First-principles data

crystal & system & theory & remark & result \\
\hline
a free-standing (101) film of 6 cation layers cut from tetragonal (P42/nmc) HfO2 & indexed on a 3.6 × 3.6 × 5.2 Å cell, with 2 H2O taken up on each face, doped with 2 Al for Hf and 1 O vacancy per 45 Å² cell, dopants in the middle layers & one-shot HSE06 on r2SCAN+rVV10 orbitals and geometries & not checked against measurements & Al incorporation energy with corundum as the source and monoclinic HfO2 as the sink 0.567 eV per Al \\
a free-standing (101) film of 6 cation layers cut from anatase (I41/amd) TiO2 & 2×1 cell, bare, doped with 1 Al for Ti and 1 F for O per 39 Å² cell, dopants in the middle layers & LDA on r2SCAN+rVV10 geometries & not checked against measurements & solution energy (taking up corundum and HF and giving off rutile TiO2 and H2O) -0.289 eV per Al; magnitude of the doping-induced change in the vacuum-level step 0.08 eV \\
freestanding (101)-oriented tetragonal ZrO2 (P42/nmc) thin film with a thickness of 6 cation layers & indexed on a 3.6 × 3.6 × 5.2 Å cell, with 2 H2O taken up on each face, doped with 2 Al for Zr and 1 O vacancy per 45 Å² cell, dopants in the second cation layer & r2SCAN on r2SCAN+rVV10 geometries & not checked against measurements; includes a lasting rearrangement of the host & Al incorporation energy with corundum as the source and monoclinic ZrO2 as the sink 0.848 eV per Al \\